First-principles data

Task: estimate the ωB97M-V/SMD//B3LYP-D4 with no outer waters result for aqueous-phase [Co(NH3)(H2O)5]2+ (octahedral, S = 3/2).
Answer: IAO charge on Co 1.42 e, intrinsic atomic orbital charge on the ammonia ligand 0.14 e, average IAO charge per water ligand 0.09 e, partial charge on the most positive H atom from intrinsic atomic orbital analysis 0.435 e and spin population ρs(Co) 2.80

Task: estimate the ωB97M-V/SMD//B3LYP-D4 with no outer waters result for aqueous [Co(C2O4)(H2O)4] (octahedral, quartet, ligand bound by 2 carboxyl O; ligand, in any protonation state: oxalate).
Answer: IAO charge on Co 1.42 e, intrinsic atomic orbital charge on the oxalate ligand -1.76 e, average IAO charge per water ligand 0.08 e, partial charge on the most positive H atom from intrinsic atomic orbital analysis 0.434 e and spin population ρs(Co) 2.79

Q: What does ωB97M-V/SMD//B3LYP-D4 with no outer waters give for [Co(HO2)(H2O2)(O2)(H2O)3] in water (octahedral, quintet, ligand bound by 2 O and 1 OH, protonated at O ×2 and coordinated O; ligand, in any protonation state: peroxide) (remark: a ligand is largely a radical, so the oxidation state is only formal)?
A: The IAO charge on Co is 1.38 e, the O2 ligand charge (IAO) is -0.78 e, the HO2 ligand charge (IAO) is -0.66 e, the H2O2 ligand charge (IAO) is -0.06 e, the average IAO charge per water ligand is 0.04 e and the partial charge on the most positive H atom from intrinsic atomic orbital analysis is 0.434 e.

Q: What does ωB97M-V/SMD//B3LYP-D4 with no outer waters give for [Co(C4H4NO2)(H2O)5]+ in water (octahedral, quartet, ligand bound by 1 amide N; ligand, in any protonation state: succinimidate)?
A: The IAO charge on Co is 1.41 e, the intrinsic atomic orbital charge on the succinimidate ligand is -0.65 e, the average IAO charge per water ligand is 0.05 e, the partial charge on the most positive H atom from intrinsic atomic orbital analysis is 0.432 e and the spin population ρs(Co) is 2.79.

Task: estimate the ωB97M-V/SMD//B3LYP-D4 with no outer waters result for aqueous-phase [Co(C2H4NO2)(H2O)4]2+ (octahedral, singlet, ligand bound by 1 amine N and 1 carboxyl O; ligand, in any protonation state: glycinate).
Answer: IAO charge on Co 1.45 e, intrinsic atomic orbital charge on the glycinate ligand -0.27 e, average IAO charge per water ligand 0.21 e and partial charge on the most positive H atom from intrinsic atomic orbital analysis 0.455 e

Task: estimate the ωB97M-V/SMD//B3LYP-D4 with no outer waters result for [Co(H3SiO4)(OH)(H2O)4] in water (octahedral, quartet, ligand bound by 1 O, protonated at O ×3; ligand, in any protonation state: silicate).
Answer: IAO charge on Co 1.40 e, H3SiO4 ligand charge (IAO) -0.94 e, average IAO charge per water ligand 0.06 e, IAO charge on the hydroxide ligand -0.69 e, partial charge on the most positive H atom from intrinsic atomic orbital analysis 0.428 e and spin population ρs(Co) 2.78